DFT results

Compound; Space group; System; Functional; Remark; Result
AcOH; R-3m; -; PBEsol; -; theoretical band-gap energy 3.10 eV
In4GaP2As3; C2; Cd substituting for In (next to 3 As and 1 P), 1 in 12; MACE-MPA-0 (machine-learned potential); -; substitutional energy 0.21 eV
Ca3Hg2As3P; Cm; -; HSE06; -; "density of states within about 0.4 eV of the Fermi energy 0.047 states/eV per atom; formation energy referenced to the C2/m phases of Ca3Hg2As4 and Ca3Hg2P4 7.582 meV per atom"
tetragonal Al2Ru; I4/mmm; Pd_Al defect, 1 in 18; r2SCAN; -; "optical reflectivity at a wavelength of 589 nm 41.39 %; RI at 589 nm 4.084; k at 589 nm 1.423; RI at 193 nm 2.228; k at 193 nm 2.357"
tetragonal Sc4Mg5; I4/mmm; In_Mg defect (next to 8 Mg and 4 Sc), 10% In; MN12-SX; -; density of states within about 0.4 eV of the Fermi energy 0.752 states/eV per atom
monoclinic LaCaSr2Te4; P2/m; -; HSE06; -; "density of states within about 0.4 eV of the Fermi energy 0.270 states/eV per atom; modulus of rigidity (Hill average) 24.21 GPa; isotropic Young's modulus in the Voigt–Reuss–Hill (VRH) scheme 60.71 GPa; ω_max(Γ) of the simulation cell 173.4 1/cm; Hill-averaged Poisson ratio 0.254; polycrystalline longitudinal elastic wave velocity vl 3.783 km/s"
tetragonal Rh5Hf4Sc(101) surface; P4/mmm; 12.6 Å film; HSE06; -; density of states within about 0.2 eV of the Fermi energy 0.517 states/eV per atom
monoclinic AlW6Nb; C2/m; -; MS-B86bl; -; density of states within about 0.4 eV of the Fermi energy 0.628 states/eV per atom
orthorhombic Co5B2Si; Fmmm; Ir_Co defect (3-fold site), 1 in 20; HSE06; doubtful: the cell isn't fully relaxed; "density of states within about 0.4 eV of the Fermi energy 0.163 states/eV per atom; spin polarization near the Fermi level 17.58 %; total magnetic moment per cell 28.05 Bohr magnetons; largest atomic spin magnetic moment 1.747 Bohr magnetons"
tetragonal CuAg4(110) surface; P4/mmm; 4.0 Å film; r2SCAN+D3(BJ); -; surface energy 1.41 J/m^2
orthorhombic Al3Ga4CuLa2; C222; In_Al defect (5-fold site), 1 in 9; HISS; -; density of states within about 0.4 eV of the Fermi energy 0.220 states/eV per atom
tetragonal NiHf4Si; I422; Au_Ni defect, 1 in 4; PBEsol; doubtful: the average over energy may be far from the value at the Fermi level itself, and can even change the other way; density of states within about 0.4 eV of the Fermi energy 1.051 states/eV per atom
SnHfS4; -; P_S defect (next to 1 Hf and 2 Sn) in a sheet, 6.25% P; r2SCAN; doubtful; E_vac − E_VBM 6.79 eV
Pd2Ni2AgIn5; P3m1; neutral Ni vacancy (site 2 of 2), 30-atom cell; BEEF-vdW; -; density of states within about 0.4 eV of the Fermi energy 0.464 states/eV per atom
In2RhBa; -; slab model of the (001) surface, about 8 Å thick, with Al for the outermost In; PBEsol; -; density of states within about 0.2 eV of the Fermi energy 0.391 states/eV per atom
trigonal Hf3S4Te2; P3m1; Ta_Hf defect (site 2 of 3), 1 in 12; r2SCAN+D3(BJ)-ATM; -; density of states within about 0.4 eV of the Fermi energy 0.267 states/eV per atom